Simulation summary

formula	space group	system	theory	theoretical smallest direct gap [eV]
Mg$_2$Pb$_2$SSe$_3$	P3m1	same cell size and shape as Mg$_2$Hg$_2$SSe$_3$	rVV10	1.107